Calculated properties

According to r2SCAN+SOC, S substituting for Te (next to 3 Pb and 3 Sn) in MgPb3Sn2Te6 (space group P-1) (1 in 18) (remark: doubtful: it includes the strain energy of another functional's geometry) has an energy of substitution of -0.18 eV.

At the PET-OMat-S (machine-learned potential) level, a substitutional lead impurity at the tin site (next to 3 S and 3 Se) in NbSn4S8Se2 (space group P-3m1) (1/16 substitution) (remark: doubtful: it includes the strain energy of another functional's geometry) shows an energy of substitution of 1.20 eV.